Computed values

monoclinic In2Ga3AlP6 [No. 8] by r2SCAN → theoretical band gap 1.4 eV